{"compound": "CsH4PdRb", "space_group": "P-4n2", "method": "mBEEF", "mean atomic volume [Å^3/atom]": 24.0}
{"compound": "AsOYZn", "space_group": "R-3m", "system": "neutral As vacancy, 32-atom cell, from the pure elements", "method": "DFT-PBEsol", "remark": "doubtful", "formation energy [eV]": 2.28}
{"compound": "rutile magnesium fluoride", "space_group": "P4_2/mnm", "system": "substitutional Bi impurity at the Mg site, 1 in 8", "method": "revPBE0", "remark": "doubtful: differences from other cells or methods may come from unequal k-meshes, smearings or other settings", "maximum local spin moment [μ_B]": 0.465}
{"compound": "TiMo2TaS8", "space_group": "P-6m2", "system": "Sb substituting for Mo, 1 in 6", "method": "r²SCAN+rVV10", "DOS within ~0.4 eV of EF [states/eV per atom]": 0.383}
{"compound": "Al2NbTi", "space_group": "P4/mmm", "method": "hybrid DFT (HSE06)", "DOS within ~0.4 eV of EF [states/eV per atom]": 0.436}
{"compound": "Cr5Fe3Mn3Si5", "space_group": "R3m", "method": "DFT (LDA)", "remark": "doubtful", "DOS within ~0.4 eV of EF [states/eV per atom]": 1.067, "spin polarisation in the vicinity of the Fermi level [%]": 29.63, "maximum local spin moment [μ_B]": 1.653}
{"compound": "MoNiP2Sr", "space_group": "I-4m2", "method": "DFT-PBEsol", "bulk modulus K [GPa]": 87}
{"compound": "ClI7Rb4", "space_group": "Amm2", "method": "DFT (r2SCAN)", "remark": "doubtful: the cell and its end members may not have kept one structure", "energy relative to the composition-weighted average of RbCl2 and RbI2 in their I4/mmm forms [meV/atom]": 17.15}